First-principles data

At the r²SCAN level, Pd<sub>8</sub>Sn(110) surface (space group I4/mmm) (5.9 Å thin film) shows a workfunction of 4.9 eV. At the HSE06 level, Cu<sub>2</sub>Si<sub>2</sub>Yb(100) surface (space group I4/mmm) (5.9 Å thin film) shows a workfunction of 4.2 eV. According to PBEsol, the (100) surface of Sc5SiTe4 (space group I4/m) (9.1 Å film) has a workfunction of 3.4 eV. According to PBEsol, a (10-11) film of Ni2AuIn4 (about 7 Å thick (on the ordered crystal's own axes), with Bi for the outermost In) has a workfunction of 4.2 eV. At the LDA level, SeZr<sub>3</sub>(110) surface (space group I-4) (7.8 Å thin film) shows a workfunction of 3.6 eV. At the PBEsol level, PtTe(10-10) surface (space group P6<sub>3</sub>/mmc) (3.7 Å thin film) shows a workfunction of 4.6 eV. At the PBEsol level, Se<sub>4</sub>Ti<sub>5</sub>(001) surface (space group I4/m) (5.1 Å thin film) shows a workfunction of 3.7 eV. According to r²SCAN+SOC, HfN<sub>6</sub>Sc<sub>5</sub>(010) surface (space group C2/m) (9.5 Å thin film) has a workfunction of 2.3 eV.